Simulation summary

B impurity at the Σ5 (310)[001] symmetric tilt grain boundary in face-centered cubic Ir, solute concentration at the boundary of 1 atom/0.94 nm² by r²SCAN (remark: not checked against measurements) => ΔE_seg,FS of an interstitial solute from bulk Ir, no solute repositioning after cleavage (negative if bound) -2.06 eV